Computed values

Calculations on a Ga vacancy with added 3 H near the interface of amorphous SiO2 on amorphous InGaZnO4 (model 2) (2.4 Å into the amorphous InGaZnO4 from interface 1) with DFT-HSE06 (remark: one site in one model; the defect moves or rebonds away from this site; includes a wider rearrangement of the stack; not checked against measurements) yield an Eb (positive = bound) vs. 3 isolated interstitial H atoms 5.0 Å into a-InGaZnO4, EF at the CBM of a-InGaZnO4 of 3.16 eV.